Computed values

We ran r²SCAN+rVV10 on monoclinic Ca5Si2N6 [C2/c, No. 15] and found that its shear modulus G is 54 GPa and its Young's modulus is 139 GPa.

We ran r²SCAN+rVV10 on a (01-11)-oriented trigonal BaSr2MgSi2O8 surface [P-3m1, No. 164] (atoms: as cut) and found that its semilocal ionisation potential IP = E_vac − EV is 2.19 eV and its electron affinity (semilocal DFT) is -3.58 eV.

We ran DFT (r2SCAN) on hexagonal LuPt2B [P6222, No. 180] and found that its average volume per atom is 15.8 Å3/atom.

When tetragonal NiRh3Zn4 [P4/mmm, No. 123] is calculated with DFT (r2SCAN), the magnetic moment is 0.00 Bohr magnetons per atom.

When a (111)-oriented tetragonal NbPd6Ag surface [P4/mmm, No. 123] is calculated with DFT (r2SCAN), the work function φ is 4.68 eV.

We ran DFT (r2SCAN) on orthorhombic Sc5VRu6 [Cmmm, No. 65] and found that its magnetic moment is 0.00 Bohr magnetons per atom.

We ran DFT (LDA) on α-V2C and found that its bulk modulus B0 is 276 GPa.

We ran the study of a defect (r²SCAN+rVV10, against HSE06's band edges) on hydrogen at an interstitial site (H_i) in orthorhombic RbCa2As5 [Cmc21, No. 36] and found that its formation energy of the defect with the Fermi level at mid-gap, under growth conditions that favour it is 1.19 eV.

When rhombohedral CdCl2 [R-3m, No. 166] is calculated with r²SCAN+rVV10, the magnetic moment is 0.00 Bohr magnetons per atom.

When rhombohedral Sr3SO6 [R-3, No. 148] is calculated with DFT (r2SCAN), the average volume per atom is 12.8 Å3/atom.

When orthorhombic In4As3P [Pmm2, No. 25] is calculated with HSE06 with spin-orbit coupling, the coefficient of the k-linear term in the conduction-band-edge spin splitting calculated with HSE06 is 0.01 eV Å, the Rashba-like share of the spin pattern at the bottom of the conduction band (HSE06 hybrid functional) is 0.00 %, the valley splitting energy at the top of the valence band with the HSE06 hybrid functional is 0.000 meV and the difference between the minimum direct gap and the fundamental gap (HSE06+SOC) is 0.00 eV.

When orthorhombic Ba3Sr4O7 [Immm, No. 71] is calculated with DFT (r2SCAN), the E_form is -2.85 eV atom⁻¹.